DFT results

Within r2SCAN, VTi<sub>3</sub>C<sub>4</sub> (Cmmm, No. 65) is found to have a bulk modulus of 278 GPa.

VMg<sub>2</sub>O<sub>3</sub> (P2<sub>1</sub>/m, No. 11) was studied in r2SCAN+U, where its bulk modulus equals 173 GPa.

Within r2SCAN, Co<sub>7</sub>Ge (Im-3m, No. 229) is found to have a bulk modulus of 193 GPa.

Within r2SCAN, HoIr3B (Pm-3m) is found to have a bulk modulus of 242 GPa.

Within r2SCAN, β-SrCN2 (R-3m) is found to have a bulk modulus of 62 GPa.

Within r2SCAN, cubic barium bismuthate (Fm-3m, No. 225) is found to have a bulk modulus of 121 GPa. In experiments on BaBiO3 (C2/m), the bulk modulus is 157 GPa (high-pressure X-ray diffraction).

NaCl-type magnesium polonide was studied in r2SCAN+rVV10, where its bulk modulus equals 45 GPa.

Tc<sub>3</sub>HfCu<sub>3</sub>CaO<sub>12</sub> (P1, No. 1) was studied in r2SCAN+U, where its bulk modulus equals 137 GPa.